{"formula": "Ge3SnSi2N8", "sg": "Pm", "xc": "LDA", "remark": "doubtful: it includes the strain energy of another functional's geometry", "enthalpy of mixing ΔH_mix from the Pm end members Ge3Si3N8 and Ge3Sn3N8 [meV/atom]": 39.61}